With r2SCAN, we obtain for Cu replacing Fe in Heusler Co2FeSi (sublattice concentration 1/8) a density of states within about 0.4 eV of the Fermi level of 0.233 states/eV per atom, a spin polarisation near the Fermi level of 37.88 %, a net spin moment of the cell of 41 μB and a largest spin moment on one atom of 3.067 μB.
With r2SCAN, we obtain for Cd replacing Ga in Ga1 Rh4 Sc3 (space group R-3m) (sublattice concentration 1/4) a density of states within about 0.4 eV of the Fermi level of 0.282 states/eV per atom.
Calculations on a neutral Mo vacancy in TiMo2Ge6 (space group C222) (36-atom cell) with HSE06 yield a density of states within about 0.4 eV of the Fermi level of 0.311 states/eV per atom.
Calculations on V substituting for Pt in L10 NiPt (space group P4/mmm) (1 in 16) with PBEsol yield a density of states within about 0.4 eV of the Fermi level of 1.505 states/eV per atom, a spin polarisation near the Fermi level of -22.11 %, a net spin moment of the cell of 9.77 μB and a largest spin moment on one atom of 0.494 μB.
With SG4, we obtain for copper germanium sulfide (space group Imm2) a density of states within about 0.4 eV of the Fermi level of 0.135 states/eV per atom.
With r2SCAN+rVV10, we obtain for Al2 Co2 Ir2 Mn1 Ti1 (space group P-4m2) a density of states within about 0.4 eV of the Fermi level of 0.238 states/eV per atom, a spin polarisation near the Fermi level of 52.73 % and a largest spin moment on one atom of 3.431 μB.
With HSE06, we obtain for neutral Co on the vanadium site in Co1 Ta2 V3 (space group R-3m) (24 atoms per supercell) a density of states within about 0.4 eV of the Fermi level of 0.742 states/eV per atom.
Calculations on neutral Ir on the In site (site 1 of 2) in In8 Ir1 O8 (space group I4/mmm) (34 atoms per supercell) with r2SCAN yield a density of states within about 0.4 eV of the Fermi level of 0.047 states/eV per atom, a net spin moment of the cell of 0.000 μB and a largest spin moment on one atom of 0.000 μB.